Formula	Space group	Functional	g(E_F) [per eV per atom]
SrPd2Au3	P6/mmm	r2SCAN	0.26
TiCoSn	Pnma	r2SCAN	0.48
Ta2PtC	R-3m	r2SCAN	0.61
Pd7Te3	C2/m	r2SCAN	0.58
Zr2WNi	P4/mmm	r2SCAN	0.80
TaCuAl	Amm2	r2SCAN	0.40
HfPd5Au6	Immm	r2SCAN	0.38
Cu2InSe2S	Cc	r2SCAN	0.49
Zr2TiPt	P4/mmm	r2SCAN	0.78
YFe4B	P6/mmm	r2SCAN	0.39
Ti2AlC MAX phase	P6_3/mmc	r2SCAN	0.31
TiPt9Al2	P4/mmm	r2SCAN	0.54